Simulation summary

At the HSE06 level, a 2D sheet of VSTe shows a largest local spin magnetic moment μ_spin of 1.177 μB.
According to SCAN, ordered W0.5Mo0.5 (space group Ama2) has a density of states within about 0.2 eV of the Fermi energy of 0.409 states/eV per atom.
According to PBE, CuPt-ordered Ga0.5Al0.5As (space group R3m) has a lowest optical-branch frequency at the BZ center (negative for an imaginary mode) of 67.39 1/cm.
According to PBEsol, a 2D sheet of ReMoS2Se2 has a cell length a of 3.139 angstrom, a b of 5.546 angstrom, a mean NN distance of 2.420 angstrom, a thickness d from the bottommost to the topmost atom of 3.433 angstrom, a shortest center-to-vertex distance in the Se coordination polyhedron of 2.500 angstrom and a longest Se bond length in the first coordination shell of 2.569 angstrom.
According to AM05, Li2MnMo3O8 (space group P63mc) has a magnetic moment of 0.36 Bohr magnetons per atom.
At the PBE level, ZnMn4O8 (space group C2/m) (remark: doubtful) shows a density of states within about 0.4 eV of the Fermi energy of 0.343 states/eV per atom and a spin polarization near the Fermi level of 48.65 %.
According to PBEsol, ordered ReSe0.5Te1.5 (space group P3m1) has a density of states within about 0.2 eV of the Fermi energy of 0.928 states/eV per atom and a spin polarization near the Fermi level of 13.73 %.
At the PBEsol level, ordered Sn0.5Ge0.5O2 (space group Pmn21) (+2% uniaxial strain along [100], other dimensions held) shows a computed lowest direct bandgap of 0.699 eV.